[r²SCAN] L10 MnGa (P4/mmm): net spin moment = 0.0 μ_B/atom
[r²SCAN] Sr3MoO6 (P21/c): ρ = 5.21 g/cc, energy above the convex hull of competing phases = 12 meV per atom, atomization energy per atom = 5.67 eV per atom
[r²SCAN] GdFeNiCu (R3m): theoretical bandgap = 0.0 eV
[r²SCAN] LiZn5Sn5VN12 (Pc), (031) surface (remark: may be polar): surface formation energy = 1.5 J/m^2